Simulation summary

Q: What does r2SCAN+rVV10 give for the etch step *RhBr2 + *Br → RhBr3(g) (the Rh is an adatom, and takes Br from the terrace) on Rh(111) bearing 1.0 terrace Br per nm² (0.99 nm² surface cell) (remark: not checked against measurements; a higher saddle may lie on the way; r2SCAN+rVV10's magnetism here may be an artefact; the product is barely a minimum)?
A: The activation energy of the reverse reaction, measured from the adsorbed products is 0.02 eV.

Task: estimate the HISS result for a Si dangling bond (backed by three Si) near the interface of HfO2 on Si(001) (0.6 Å into the Si from interface 1, the upper (001) face of Si against HfO2, total charge 0, reaction: Si-H → bare Si + H in a nearby bond) (remark: one path at one site in one model; the products have a lower arrangement; the same calculation in HSE06 missed its lab check).
Answer: reverse barrier 0.69 eV and ΔE_rxn 1.98 eV

Task: estimate the LC-ωPBE result for a Ga dangling bond with two As and one O back-bond near the Al₂O₃/cation-terminated In₀.₅Ga₀.₅As(001) interface (0.5 Å into the In0.5Ga0.5As from interface 2, the lower cation-terminated (001) face of In0.5Ga0.5As against Al2O3, total charge 0, reaction: Ga• + HCl → Ga-Cl + H) (remark: one path at one site in one model; the dangling bond's spin starts on another atom; the released atom ends up bonded, not free; the products have a lower arrangement; not checked against measurements).
Answer: reverse barrier 1.60 eV and ΔE_rxn -1.43 eV

Task: estimate the HSE06-D3(BJ)//r2SCAN+rVV10 result for the reaction O-SiH2(NHtBu)* + NH3 → O-SiH2(NH2)* + tBuNH2 (co-reactant's ligand exchange; following O-H* + SiH2(NHtBu)2 → O-SiH2(NHtBu)* + tBuNH2; the grafted Si is bonded to one O of the surface) on hydroxylated α-cristobalite SiO₂(101) with 4.9 single silanols per nm² (1.63 nm² surface cell) (remark: r2SCAN+rVV10 missed its lab check on barriers; a higher saddle may lie on the way; a lower path may exist; the by-product is still bonded).
Answer: reverse reaction barrier relative to the adsorbed product state 0.25 eV

Q: What does HSE06 give for a Si dangling bond (backed by two Si and one O) near the interface of Al2O3 on Si(001) (0.6 Å into the Si from interface 1, the upper (001) face of Si against Al2O3, total charge +1, reaction: Si-H + H in a bond of the channel → bare Si + H2) (remark: one path at one site in one model; an end point may not be fully relaxed; more than one step, with one saddle converged; the path dips below its end; this method missed its lab check)?
A: The reverse barrier is 0.67 eV.

Q: What does RPBE//r2SCAN+rVV10 give for the reaction Ge2H6(g) → GeH3* + GeH3* (dissociative adsorption; the two halves go to facing atoms of two dimer rows) at whichever two nearby dimer atoms give the lowest path (bare Si and bare Si) on clean Si(001)-2×1, calculated in a cell of four dimers (1.18 nm² cell) (remark: r2SCAN+rVV10 missed its lab check on barriers; a spin crossing wasn't calculated; a state with two lone dangling bonds may have a lower, spin-polarized form; its electronic state is in doubt)?
A: The reverse barrier is 2.01 eV.

Q: What does HISS give for vacant O site near the boundary between non-crystalline SiO₂ and non-crystalline InGaZnO₄ (model 2) (6.4 Å into the amorphous InGaZnO4 from interface 2, total charge 0, reaction: the O vacancy + H2 → 2 H on its cations) (remark: one path at one site in one model; an end point may not be fully relaxed; more than one step, with one saddle converged; not checked against measurements)?
A: The reverse barrier is 1.17 eV.

Q: What does HSE06-D3(BJ)//r2SCAN+rVV10 with a ωB97M-V cluster correction give for the reaction Ge2H6(g) → GeH3* + GeH3* (dissociative adsorption) at two bonded surface atoms (bare Ge and bare Ge) on Ge(110) surface with all other surface sites capped by H (1.36 nm² surface cell) (remark: r2SCAN+rVV10 missed its lab check on barriers; other bonds change too; the product isn't quite the equation's)?
A: The reverse barrier is 1.10 eV.

Q: What does HSE06-D3(BJ)//r2SCAN+rVV10 give for the reaction O-H* + SiMe3(NMe2) → O-SiMe3* + HNMe2 (first ligand exchange) on hydroxylated monoclinic HfO2(-111), with 2.3 terminal OH, 2.3 bridging OH and 2.3 H2O per nm² (1.31 nm² supercell) (remark: r2SCAN+rVV10 missed its lab check on barriers; a higher saddle may lie on the way; a lower path may exist; the by-product is still bonded)?
A: The reverse barrier height measured from the adsorbed product state is 0.13 eV.

Task: estimate the r2SCAN result for a 2Ga+1Al-backed N dangling-bond trap near SiO₂ on polar-face Al₀.₂₅Ga₀.₇₅N (0.8 Å into the Al0.25Ga0.75N from interface 2, the N face, (000-1), of Al0.25Ga0.75N against SiO2, total charge 0, reaction: N• + H2 → N-H + H) (remark: one path at one site in one model; not checked against measurements).
Answer: reverse barrier 0.68 eV

Q: What does HSE06 give for regular O site near the interface between amorphous InGa₃Zn₂O₈ and amorphous Al₂O₃ on top of it (1.6 Å into the amorphous InGa3Zn2O8 from interface 2, total charge +1, reaction: O-H → H on another O, sought towards the channel's middle) (remark: one path at one site in one model; the products have a lower arrangement; not checked against measurements)?
A: The reverse barrier is 0.05 eV and the ΔE_rxn is 0.55 eV.

Task: estimate the HSE06 result for a regular Si-Si bond near the interface of SiO2 on Si0.75Ge0.25(001) strained to Si (1.6 Å into the Si0.75Ge0.25 from interface 1, total charge 0, reaction: Si-Si + NH3 → Si-NH2 + H-Si) (remark: one path at one site in one model; the bonds that change differ from those named; not checked against measurements).
Answer: reverse barrier 1.69 eV

Task: estimate the HISS result for a dangling bond on an N atom bonded to three Ga, near Si₃N₄/polar-Al₀.₂₅Ga₀.₇₅N interfaces (0.9 Å into the Al0.25Ga0.75N from interface 2, the N face, (000-1), of Al0.25Ga0.75N against Si3N4, total charge 0, reaction: N• + H2 → N-H + H) (remark: one path at one site in one model; the released atom ends up bonded, not free; not checked against measurements).
Answer: reverse barrier 1.19 eV

Task: estimate the ωB97M-V//r2SCAN+rVV10 result for the etch step *OH + *OH → *O + H2O(g) (H2O forming from OH and a neighbouring OH; once the site has reacted with 2 HCl) on adsorbate-free, SrO-terminated (001) slab of tetragonal SrTiO₃ (1.21 nm² surface cell) (remark: not checked against measurements; a higher saddle may lie on the way; the initial surface may have a lower form; the product is barely a minimum; the saddle covers only a later part of the step; the saddle covers only part of the step).
Answer: activation energy of the reverse reaction, measured from the adsorbed products 0.05 eV

Task: estimate the r2SCAN+rVV10 result for O vacancy in the vicinity of the a-In₃GaZn₂O₈/a-HfO₂ interface (0.0 Å into the amorphous HfO2 from interface 2, total charge 0, reaction: the O vacancy + H2 → 2 H on its cations) (remark: one path at one site in one model; may include a change elsewhere in the stack; an end point may not be fully relaxed; not checked against measurements).
Answer: reverse barrier 0.67 eV

Task: estimate the HSE06 result for a Si₂Ge≡Ge• centre near the SiO₂/relaxed Si₀.₂₅Ge₀.₇₅(001) interface (0.9 Å into the Si0.25Ge0.75 from interface 1, total charge +1, reaction: Ge-H + H on an anion → bare Ge + H2) (remark: one path at one site in one model; this method missed its lab check).
Answer: reverse barrier 0.48 eV

Task: estimate the rev-vdW-DF2//r2SCAN+rVV10 result for the etch step *SnF + *O + HF(g) + HF(g) → *SnF-F + *O-H + HF(g) (HF splitting its H-F bond over SnF and O, with a second HF as the proton's relay) on fluorinated rutile SnO2(110), with 4.7 terminal F and 4.7 bridging F per nm² (1.29 nm² surface cell) (remark: not checked against measurements; a higher saddle may lie on the way; other bonds change too; sensitive to the slab's thickness; the product isn't quite the equation's; the saddle covers only a later part of the step; the saddle covers only part of the step).
Answer: activation energy of the reverse reaction starting from the adsorbed products 0.06 eV

Task: estimate the rev-vdW-DF2//r2SCAN+rVV10 result for the reaction WCl4* → WCl3* + Cl* (further dissociation; following WCl5 → WCl4* + Cl*; the grafted W is bonded to four W of the surface) on unpassivated W(110) surface (1.13 nm² surface cell) (remark: not checked against measurements; other bonds change too).
Answer: reverse barrier 1.49 eV

Task: estimate the r2SCAN result for a Si dangling bond (backed by three Si, a centre of the Pb family) near the interface of SiO₂ on (110)-oriented Si (0.9 Å into the Si from interface 1, total charge 0, reaction: Si• + H2O → Si-OH + H) (remark: one path at one site in one model; the bonds that change differ from those named; the released atom ends up bonded, not free; not checked against measurements).
Answer: reverse barrier 0.97 eV

Q: What does HSE06-D3(BJ)//r2SCAN+rVV10 with a ωB97M-V cluster correction give for the etch step (*N)2(*NH)SiBr + H2O(g) → (*N)2SiBr(OH)···*NH2 (H2O adding across the Si-N back bond (to *NH)) on β-Si₃N₄(0001) with NH₂ and NH coverages of 6.0 and 6.0 nm⁻² (1.50 nm² surface cell) (remark: r2SCAN+rVV10 missed its lab check on barriers; a lower path may exist; other bonds change too; the product isn't quite the equation's)?
A: The reverse barrier is 2.79 eV.

Q: What does rev-vdW-DF2//r2SCAN+rVV10 give for the etch step *Al + *OH + HCl(g) → *Al-Cl + H2O(g) (HCl turning OH into H2O) on AlN(10-10), with one OH on each top Al and one H on each top N (0.93 nm² cell) (remark: not checked against measurements; a higher saddle may lie on the way; the saddle covers only a later part of the step; the saddle covers only part of the step; the surface is metastable, as it has a lower form)?
A: The activation energy of the reverse reaction starting from the adsorbed products is 0.56 eV.

Q: What does RPBE give for a Ge2Si≡Si• center near the interface of HfO₂/SiO₂ with Si₀.₇₅Ge₀.₂₅(001) coherently strained to Si (0.6 Å into the Si0.75Ge0.25 from interface 4, the lower (001) face of Si0.75Ge0.25 against SiO2, total charge 0, reaction: Si• + H2 → Si-H + H) (remark: one path at one site in one model; the released atom ends up bonded, not free; an end point may not be fully relaxed; the path dips below its end; the same calculation in HSE06 missed its lab check)?
A: The reverse barrier is 0.51 eV and the ΔE_rxn is 0.57 eV.

Q: What does RPBE//r2SCAN+rVV10 give for the etch step (*Si)GeH3 + *Si-H → *Si + *Si + GeH4(g) (GeH4 leaving, with a neighbour's H; once the site has reacted with 2 H2) on H-covered Si₀.₅Ge₀.₅(100) surface (2×1, 1 H on each dimer atom) (Ge center with bond distances of 1.53, 1.53 and 1.54 Å to H and 2.39 Å to Si before reaction, 2.39 Å bond cleaved, 1.22 nm² simulation cell) (remark: r2SCAN+rVV10 missed its lab check on barriers; may include the relief of strain in an etched pit; one random arrangement of the alloy)?
A: The activation energy of the reverse reaction starting from the adsorbed products is 0.75 eV.

Q: What does r2SCAN give for regular O site near the interface between amorphous In₂O₃ and amorphous HfO₂ on top of it (1.0 Å into the amorphous HfO2 from interface 1, total charge +1, reaction: O-H → H on another O, sought towards the channel's middle) (remark: one path at one site in one model; not checked against measurements)?
A: The reverse barrier is 0.56 eV.

Task: estimate the r2SCAN+rVV10 result for a dangling bond on an N atom bonded to three Ga, near SiO₂/polar-GaN interfaces (0.8 Å into the GaN from interface 2, the N face, (000-1), of GaN against SiO2, total charge 0, reaction: N• + H2 → N-H + H) (remark: one path at one site in one model; not checked against measurements).
Answer: reverse barrier 0.67 eV

Task: estimate the r2SCAN result for O vacancy in the vicinity of the a-In₃GaZn₂O₈/a-Al₂O₃ interface (2.2 Å into the amorphous Al2O3 from interface 1, total charge 0, reaction: the O vacancy + H2 → 2 H on its cations) (remark: one path at one site in one model; may include a change elsewhere in the stack; not checked against measurements).
Answer: reverse barrier 0.28 eV

Q: What does r2SCAN+rVV10 give for a regular Zn-O bond near the interface of amorphous HfO2 on amorphous InGaZn4O7 (0.2 Å into the amorphous HfO2 from interface 1, total charge 0, reaction: among the atoms of Zn-O + H2O, a step that breaks O-Hf and O-H and forms Ga-O, Zn-O, Zn-O, O-Hf and O-H) (remark: one path at one site in one model; a more direct path may be much lower; the products have a lower arrangement; not checked against measurements)?
A: The reverse barrier is 0.21 eV.

Task: estimate the LC-ωPBE result for an N dangling bond (backed by three Ga) near the interface of Al2SiO5 on GaN(0001) (1.1 Å into the GaN from interface 2, the N face, (000-1), of GaN against Al2SiO5, total charge 0, reaction: N• + H2 → N-H + H) (remark: one path at one site in one model; the released atom ends up bonded, not free; a doubtful saddle; no saddle lies above both ends; not checked against measurements).
Answer: reverse barrier 1.01 eV

Q: What does r2SCAN+rVV10 give for the etch step (*C)3Si(OH) + H2O(g) + H2O(g) → (*C)2Si(OH)2 + *CH + H2O(g) (H2O breaking the Si-C back bond, with a second H2O as the proton's relay) on 4H-SiC(0001), with one OH on each top Si atom (0.98 nm² cell) (remark: this method missed its lab check on barriers; a higher saddle may lie on the way; on the hexagonally stacked one of this polytype's two terraces; the saddle covers only a later part of the step; the saddle covers only part of the step)?
A: The activation energy of the reverse reaction starting from the adsorbed products is 2.23 eV.